Simulation summary

At the GGA-PBEsol level, SiCO₄ in P2₁ (biaxial ε_∥ = -2.4%, (001) plane) shows a volume per atom of 9.5 A^3/atom. At the GGA-PBEsol level, rutile magnesium fluoride in P4₂/mnm shows a density ρ of 3.137 g cm⁻³, an average distance from each atom to its closest neighbor of 1.990 Å, a lattice constant a of 4.640 Å, a unit cell dimension c of 3.064 Å and an average Mg-site bond length (6 nearest neighbors) of 1.999 Å. Experimentally, it has a density of 3.15 g/cm³ (sellaite, specific gravity) and a = 4.623, c = 3.052 Å (tetragonal, 298 K). According to GW (G0W0@PBE), C in Fd-3m (+4.5% uniaxial strain along [001], other dimensions held) has a computed band gap of 4.86 eV. When unstrained C (diamond, Fd-3m) is measured, the band gap is 5.3 eV (300 K). According to r²SCAN, ordered Hg₀.₅Zn₀.₅S in P6₃mc (sheared by +6.75% between the [11̄00] and [0001] axes) has an electron effective mass m* of 0.10 mₑ.